DFT results

## tetragonal LaYV₂O₈ (I-4m2, #119)
HSE06 results
magnetization M: 0.00 Bohr magnetons per atom

## tetragonal BaGdCuO₂(BO₃) (P4bm, #100)
r2SCAN with the gap of HSE06, with independent particles results
optical constant k of the film at 193 nm: 0.06
real part of the film's complex refractive index at 193 nm: 1.97